DFT results

| compound | space group | case | functional | remark | result |
|---|---|---|---|---|---|
| InSe (indium(II) selenide) | - | atomically thin sheet, two layers, turned 180°, Se over In | PET-OMAD-S+D3(BJ) (machine-learned potential) | - | interlayer binding energy Eb of the two sheets 0.484 J m-2 |
| GaCBr | - | atomically thin sheet | PBE+D3(BJ)+SOC | - | work function φ 5.50 eV |
| 2H-tungsten(IV) selenide | - | - | GGA-PBEsol | - | conduction-band effective mass 0.44 m_e |
| CdCl2 | - | sheet, two layers, parallel, Cl over Cl | MS2 | - | ionisation energy 8.26 eV |
| Sb2Te3 (antimony tritelluride) | - | atomically thin sheet, two layers, turned 180°, Te over Te | PBE+D3(BJ) | - | unit-cell edge length a 4.238 Å; average distance from each atom to its closest neighbor 3.024 Å; vertical height h between the lowest and highest atoms 18.55 Å; distance between the centres of the two layers 11.15 Å |
| MoSTe | - | sheet | PBE+D3(BJ) | doubtful | ionisation energy 4.46 eV |
| BaSrCuO2Br | R-3m | 2 + 2 superlattice | MACE-MPA-0+D3(BJ) (machine-learned potential) | - | C44 13.66 GPa; Poisson's ratio (Hill) 0.350; longitudinal sound velocity vl (polycrystalline) 3.738 km s⁻¹; transverse acoustic velocity vT in polycrystalline form 1.797 km s⁻¹; Debye characteristic temperature from elastic data 207.9 K |
| tetragonal BaSrTi2O6 (BST 50/50) | P4mm | 2 + 2 superlattice | GGA-PBE | - | directional harmonic mean hole mass ⟨1/mh*⟩⁻¹ 1.355 m_e |
| SrCaH4 | P4/mmm | 1 + 1 superlattice | GGA-PBE | doubtful: the gap is so narrow that the bands may be inverted | conduction-band effective mass 0.53 m_e |
| monoclinic PdPtNi2Ge4 | Pm | 1 + 1 superlattice | GGA-PBE | - | volume 15.2 Å³/atom |
| tetragonal Hf2Ti2CN | I-4m2 | 1 + 1 superlattice | AM05 | - | DOS within ~0.4 eV of EF 0.545 states/eV per atom |
| C | - | sheet, two layers, parallel, C over C | rev-vdW-DF2 | doubtful | work function φ 4.42 eV |